[GGA-PBEsol] O interface diffusion at the Cu(111) ∥ β-Si3N4(0001) CSL interface, domain-matched at 9:1 surface unit cells, 0° twist, Si3N4 carrying strains of -0.3% and -0.3% (remark: the same calculation in r2SCAN missed its lab check; an idealized interface): segregation energy from its most stable site in bulk Cu (negative if bound) = -2.68 eV
[RPBE] O diffusing along the Σ7 (321) grain boundary with symmetric tilt about [-111] in face-centred cubic Cu (remark: the same calculation in r2SCAN missed its lab check): segregation energy from its most stable site in bulk Cu (negative if bound) = -0.78 eV